Computed values

Formula  Space group  Method  Debye temperature (elastic) [K]
Rb2As2Cl3F5  No. 1  GGA-PBEsol  102.4
BaSr2Y4O9  No. 146  GGA-PBEsol  402.7
Sr2PdSn3  Cm  HSE  234.4
ordered Sr0.5Ca0.5O  No. 141  SOGGA11  467.7
SrGaScS4  No. 125  HSE  264.0
CsCa2TaO5  No. 71  HSE  433.4
B2AsSb  No. 160  r²SCAN  562.2
CaRuSi2  No. 123  HSE  499.9
BaGaAlS4  No. 125  GGA-PBEsol  266.2
Mg2Pb3S3Se2  No. 166  GGA-PBEsol  254.6
CaB2TiO6  R-3c  GGA-PBEsol  600.5
ZnYSn2  No. 123  GGA-PBEsol  227.9
Ta2NiPdAl2  C2/m  GGA-PBEsol  444.2
Li2BeSnTe4  No. 82  GGA-PBEsol  179.0
TaAu2  No. 191  GGA-PBEsol  254.1
ordered Ge0.75Sn0.25O2  No. 47  GGA-PBEsol  650.4